{"compound": "hydroxylated α-quartz SiO₂(0001) with 9.7 geminal Si–OH per nm²", "system": "band of the O-H stretch of hydrogen-bonded OH bonded to Hf and Si (one mode per cell) at the reacting site after the step O-H* + HfCl4 → O-HfCl3* + HCl, 1.4 nm² supercell", "method": "rev-vdW-DF2", "remark": "not checked against measurements; the product may have lower forms", "infrared intensity (per cell, field normal to the surface) [km/mol]": 21}
{"compound": "second intermediate in the aqueous cleavage of the Ge-O bond of GeF3-OSi(OH)3 (a cluster model of a silicate of Ge) by water", "system": "3 further explicit waters, in pure water, associative path; at this point: adduct", "method": "B3LYP-D4/C-PCM", "Ge-O distance (bond to the leaving group) [Å]": 1.814}
{"compound": "reaction Ru(cymene)(chd)* → Ru(chd)* + cymene* on Ru(0001) precovered with 5.0 H per nm²", "system": "1.59 nm² cell, chd: 1,3-cyclohexadiene, cymene: p-cymene", "method": "r2SCAN+rVV10//rev-vdW-DF2", "remark": "the same calculation in rev-vdW-DF2 missed its lab check on clean surfaces' barriers; the search may have missed a lower arrangement of the layer; the clean surface's value is doubtful; DFT didn't follow the whole path", "energy of the transition state less that on the clean surface, both relative to the gas [eV]": 0.13}
{"compound": "Nb", "space_group": "Im-3m", "system": "Ta migration by the vacancy mechanism, path: the lowest for long-range travel, on Nb's site, paired with a vacancy of Nb", "method": "RPBE", "remark": "an unconfirmed saddle", "migration barrier [eV]": 0.59}